amorphous SiO₂ (OH/Si = 1/6, modeled as Si₃₆O₇₅H₆), one He atom, at one cell's lowest site, centred 3.2 Å from the nearest atom of the undisturbed glass, closest contacts He to O 3.20 Å and He to O 3.35 Å | PBE0-D3(BJ) on r²SCAN+rVV10 geometries (remark: not checked against measurements; the glass is a bond-switching model) | solution energy (relative to the free gas, negative if bound): -0.06 eV